compound; space group; case; functional; formation energy from the elements [eV atom⁻¹]
PrIr₂Zn₄; P4₂/mnm; -; r²SCAN+rVV10; -0.42
Nb2O2(Se2O5)(SeO3)2; Pc; -; r²SCAN+rVV10; -1.57
CuBe2GaTe4; I-4; -; DFT-r2SCAN; -0.39
K₂Nb₅O₉; P4/mmm; -; DFT-r2SCAN; -2.56
ErZn₁₂; I4/mmm; -; OFR2; -0.20
ordered CaSiAs₀.₅P₁.₅; C2; -; DFT-HSE06; -0.72
Ca₃Pt₂In; Fd3̄m; -; DFT-r2SCAN; -0.73
FeIr3; I4/mmm; -; DFT-r2SCAN; -0.10
Sb4Te3Se3; Cm; -; r²SCAN+rVV10; -0.21
MgZrO3; R-3; -; DFT-r2SCAN; -3.38
Cs₂₀CBi₁₆; P1; ISPIN = 1; r²SCAN+rVV10; -0.43
K3AsSe3; P213; -; DFT-r2SCAN; -1.08
Zr₄Ga₃Ge; Pmma; -; DFT-r2SCAN; -0.77
Sc₃Bi₂Se; Fddd; -; r²SCAN+rVV10; -1.15
ordered PbHf₀.₁₂₅Zr₀.₅Ti₀.₃₇₅O₃; I4mm; -; r²SCANh; -2.65
Mg₈Al; I4/mmm; -; r²SCAN+rVV10; 0.02
Ho₄OsTe; P2₁/m; -; r²SCAN+rVV10; -0.68
Nb3SiC; Cmcm; -; DFT-r2SCAN; -0.71
CaZn₂(PO₄)₂; P1̄; -; DFT-r2SCAN; -2.49
CaZn₁₀Al₂; Fmmm; -; DFT-r2SCAN; -0.14
MgIr₂P₂; P3₂21; -; DFT-r2SCAN; -0.58
ordered Ba₀.₀₆₂₅Ca₀.₉₃₇₅Bi₂O₄; C2/m; ISPIN = 1; r²SCAN+rVV10; -1.89
Ni₅MnO₄(BO₃)₂; Pmc2₁; -; r²SCAN+U; -1.76
MgGa2GeN4; I-42m; -; DFT-r2SCAN; -0.67
Bi2SiSe4; R-3m; -; rev-vdW-DF2; -0.25
Fe₄Co₃; R3̄m; -; DFT-r2SCAN; -0.11
MgTeO4; P2/c; -; r²SCANh; -1.77
Sc2FeIr5B2; P4/mbm; -; DFT-r2SCAN; -0.81
Rb₂NiO₂; I4/mmm; -; r²SCAN+U; -1.25
Ta₂SiC; P6₃/mmc; -; DFT-r2SCAN; -0.57
LiRuSb; P4/nmm; -; DFT-r2SCAN; -0.40
CoGa₂F₉; C2/m; -; DFT-r2SCAN; -2.61